| Compound | Symmetry | Theory | Remark | Result |
|---|---|---|---|---|
| Ca2Pd2In | C2/c | r²SCAN | - | Pd 4d orbital occupancy per atom 9.5; occupied Pd 4d band center relative to the Fermi level -3.00 eV; In 5s orbital occupancy per atom 1.5; occupied In 5s band center relative to the Fermi level -5.61 eV; In 5p orbital occupancy per atom 2.7; occupied In 5p band center relative to the Fermi level -2.19 eV |
| Ca3Cu2Ga4 | C2/m | r²SCAN | - | imaginary part of the interband dielectric function at 0.5 eV 53; imaginary part of the interband dielectric function at 0.75 eV 35; imaginary part of the interband dielectric function at 1 eV 26; imaginary part of the interband dielectric function at 1.25 eV 36; imaginary part of the interband dielectric function at 1.5 eV 25; imaginary part of the interband dielectric function at 2 eV 18 |
| HfRhPtAu | I-4m2 | r²SCAN | - | unscreened Drude plasma energy 4.76 eV; smallest principal Drude plasma energy ħω_p 4.30 eV; energy of the lowest-lying plasmon 20.91 eV; solar energy absorption of an opaque layer 45 %; T_lum (film thickness 10 nm) 23 %; bandwidth of hyperbolic dispersion 0.00 eV |
| K4CeY3S8 | R-3m | r2SCAN+rVV10 | - | S 3p orbital occupancy per atom 4.9; centre of gravity of the occupied S 3p states with respect to the top of the valence band -3.34 eV |
| Ag2TeSe2S | Cc | r2SCAN+rVV10 | - | dNN(Te–S) 2.42 Å; dNN(Te–Se) 2.57 Å; dNN(Ag–S) 2.64 Å; dNN(Ag–Se) 2.64 Å |
| ScAuZn4 | P6/mmm | r²SCAN | metallic, and in good metals electrons carry most of the heat | ratio of bulk to shear moduli (K/G) 2.51; compressional wave velocity 4.24 km/s; transverse elastic wave velocity vt 2.16 km/s; average acoustic velocity 2.42 km/s; Debye temperature (ΘD) 287 K; minimum phonon thermal conductivity 0.75 W m-1 K-1 |
| Sr2CuRh3O8 | Cm | r²SCAN | - | dNN(Cu–O) 1.89 Å; dNN(Rh–O) 1.99 Å; dNN(Sr–O) 2.34 Å |
| Cs6PbS4 | P63mc | r2SCAN+rVV10 | - | second-order elastic constant C11 31.5 GPa; second-order elastic constant C12 20.0 GPa; second-order elastic constant C13 14.3 GPa; second-order elastic constant C33 14.4 GPa; second-order elastic constant C44 8.7 GPa |
| pyrochlore Sm2Ru2O7 | - | HSE | 4f levels left out | theoretical band gap 1.57 eV |
| Fr2Tl3Br5 | C2/m | r2SCAN+rVV10 | - | electric field gradient Vzz at Fr -2.94 ×10²¹ V/m²; (Vxx − Vyy)/Vzz at the Fr site 0.87 |
| Na2Ce2US6 | C2/m | r2SCAN+rVV10 | - | atomic volume 26.1 A^3/atom |
| C10H12Br10S8 | P-1 | r2SCAN+rVV10 | - | second-order elastic constant C45 -2.7 GPa; second-order elastic constant C46 -0.5 GPa; second-order elastic constant C56 0.6 GPa |